Simulation summary

crystal & functional & shortest interfacial F–Ir bond, adsorbate F to surface Ir [Å] & r$_{max}$(Ir–F), adsorbate-internal bonds [Å] \\
\hline
IrF6 adsorbed on Ir(111) & rev-vdW-DF2 & 2.14 & 2.00 \\